| compound | symmetry | case | theory | result | measured |
|---|---|---|---|---|---|
| Mn5Si3-type Zr5Si3 | P6_3/mcm, no. 193 | - | r2SCAN | net magnetic moment μ 0.0 Bohr magnetons per atom | - |
| half-Heusler ScAuPb | - | - | r2SCANh | net magnetic moment μ 0.0 Bohr magnetons per atom | - |
| orthorhombic Ba2BiInS5 | Pnma, no. 62 | - | r2SCAN+rVV10 | volumetric mass density 4.99 g/cm^3; energy relative to competing phases 50 meV/atom; cohesive energy 4.23 eV per atom | Ba2BiInS5 (Cmc21): density 5.118 g/cm³ (single crystal, 293 K, X-ray density, single-crystal X-ray diffraction) |
| orthorhombic Ni7Pd2 | Immm, no. 71 | - | r2SCAN | net magnetic moment μ 0.7 Bohr magnetons per atom | - |
| HfTi2AlC2 | P63/mmc | - | r2SCAN | net magnetic moment μ 0.0 Bohr magnetons per atom | - |
| monoclinic Ni5Pt4(001) | C2/m, no. 12 | slab: large | RPBE | adsorption energy of atomic oxygen at the GGA-RPBE level 1.57 eV | - |
| VF2 | I4/m | - | r2SCAN+U | bulk modulus B0 45 GPa | - |
| rhombohedral NdCu3Ni4O12 | R-3, no. 148 | - | r2SCAN | average volume per atom 9 Å³/atom | - |
| GaAlCr2O6 | R3 | - | HSE06 | E_f -2.4 eV per atom | - |
| monoclinic CrCo2Pt4 | C2/m, no. 12 | - | r2SCAN | average volume per atom 14 Å³/atom | - |
| monoclinic ordered CsRbBa0.5Sr0.5ThO4 | P2, no. 3 | - | r2SCAN | average volume per atom 21 Å³/atom | - |
| orthorhombic K3HgInS4 | P2_12_12_1, no. 19 | - | HSE06 | theoretical smallest direct gap 2.84 eV; theoretical band gap with SOC 2.83 eV | - |